DFT results

Formula  Symmetry  Functional  Volume [Å3/atom]
Ba<sub>3</sub>Ge  #63  r²SCAN+rVV10  45.7